At the DFT-r2SCAN level, imiterite (Ag2HgS2) shows a formation energy of -0.16 eV per atom. At the r2SCAN with HSE06 band edges level, O_i in Bi4V2O11 [#2] (under the most favorable growth conditions for the defect) (remark: further charges may be stable) shows a defect formation energy ΔH_D,q (q = +2, E_F = E_V) of 0.32 eV, a defect formation energy ΔH_D,q (q = +1, E_F = E_V) of 1.27 eV, a defect formation energy ΔH_D,q (q = 0, E_F = E_V) of 2.26 eV and a defect formation energy ΔH_D,q (q = -2, E_F = E_V) of 4.18 eV. According to DFT-r2SCAN, the (P_N–P_N) defect complex in GaN has a ΔE relative to the closest pair (lowest found, q = 0, d = 4.5 Å) of -0.08 eV. According to r2SCAN+rVV10, a (2 0 1)-oriented surface of alpha-GeSe (outermost layer Se, subsurface Se and 2 Ge) has an E_surf of 0.36 J/m^2. At the r2SCAN with HSE06 band edges level, Sc_Al in ScAl7N8 [#8] (Wyckoff 2a (0.09, 0, 0.67), at the chemical potential limit that most favors the defect) shows a formation energy (E_F = E_g/2) of 0.99 eV. According to DFT-HSE06, Li on Be's site next to a vacancy of Be in wurtzite BeO [P63mc] (remark: Li_Be–v_Be(+1) can rearrange into a lower defect; Li_Be–v_Be can rearrange into a lower defect) has a pairing energy (Li_Be (q = 0) + V_Be (q = +1) -> (Li_Be–V_Be) (q = +1), positive if bound) of 0.27 eV. At the r2SCAN+U level, a (1 0 0)-oriented surface of BiCo2BP2O10 [#11] (outermost layer B (out of BO2), subsurface 2 O, 2 O (out of BO2) and O, from the bulk band edges) shows an E_vac − E_CBM of 3.06 eV. At the r2SCAN with HSE06 band edges level, N_S in CdGa4P4S [#160] shows an ε(0/−) − E_v of 0.06 eV and an E_c − ε(0/−) of 2.30 eV.